First-principles data

[MACE-MPA-0 (machine-learned potential)] BiLa4Te7 [P-4m2], neutral La-site vacancy (next to 9 Te), 24-atom cell, from the pure elements: E_f = 5.1 eV
[DFT (PBEsol)] Al4CuPt [C2/m], neutral antisite Pt on the Al sublattice (next to 1 Cu and 3 Pt), 36-atom cell, from the pure elements (remark: doubtful): E_f = 0.8 eV
[rVV10] antimony monophosphide [P-1], neutral antisite P on the Sb sublattice, 36-atom cell, P-rich (remark: doubtful: the cells may differ in a second way, such as a distortion that only some of them made, so their differences needn't come from the stated change): E_f = 0.2 eV
[DFT-LDA] Ag8P [I4/mmm], neutral interstitial H, 27-atom cell, Ag-rich (remark: doubtful: it includes the strain energy of another functional's geometry): E_f = 0.1 eV
[MS-B86bl] Al2Mg6Sr [P4/mmm], neutral interstitial N, 72-atom cell, from the pure elements (remark: doubtful: it includes the strain energy of another functional's geometry): E_f = -0.6 eV
[DFT (PBEsol)] C3Si2 [Cm], neutral Si-site vacancy (site 4 of 4), 50-atom cell, Si-rich (remark: doubtful): E_f = 5.0 eV
[DFT (r2SCAN)] CuRh2Zr [P4/mmm], neutral Rh-site vacancy, 32-atom cell, from the pure elements: E_f = 1.8 eV
[rVV10] CrS6Ta2 [C2/m], neutral S-site vacancy (next to 1 Cr and 2 Ta), 36-atom cell, from the pure elements: E_f = 2.3 eV